First-principles data

## SrPtGe2Si (space group I4mm, tetragonal)
HSE results
density of states N(E) averaged over approximately E_F ± 0.2 eV: 0.293 states/eV per atom

## SrS3 (space group P-421m)
WC results
cell volume per atom: 21 Å^3/atom

## FeC2N2SeS (space group Cm, monoclinic)
r²SCAN results
remark: not the ground state
largest single-site spin moment (m_max): 3.376 μ_B

## V2PtSi2 (space group Immm, orthorhombic), on the lattice of V2NiSi2
PET-OMat-S (machine-learned potential) results
lowest q = 0 optical phonon frequency ν_opt (minus sign if imaginary): 131.3 cm⁻¹

## Lu2S2Te (space group P-3m1, trigonal)
TASK results
directional harmonic mean hole mass ⟨1/m_h*⟩⁻¹: 0.404 mₑ

## PdAl2 (space group Fm-3m, cubic), +4.5% shear strain between [110] and [001]
HSE results
remark: without LO-TO splitting
ω_max(Γ): 281 cm⁻¹

## BTe (space group R-3m, rhombohedral)
HSE06+D3(BJ) results
calculated minimum direct band gap: 3.317 eV

## Pt2MgGa (space group P4/mmm, tetragonal)
mBEEF results
cell volume per atom: 15 Å^3/atom